At the HSE06 hybrid DFT level, the orthorhombic AgInS2(100) surface (7.0 Å film) shows a surface energy of 0.38 J/m². At the optB88-vdW level, the hexagonal ZnMoN2(11-20) surface (P63mc) (7.2 Å film) (remark: doubtful: it includes the strain energy of another functional's geometry) shows a surface energy of 2.70 J/m². According to mBEEF, the monoclinic In2Al3P4Sb(010) surface (Cm) (8.2 Å film) (remark: doubtful: it includes the strain energy of another functional's geometry) has a surface energy of 0.69 J/m². According to LDA (VWN), the (101) surface of MgS (P42/mnm) (10.5 Å film) (remark: doubtful: it includes the strain energy of another functional's geometry) has a surface energy of 0.69 J/m².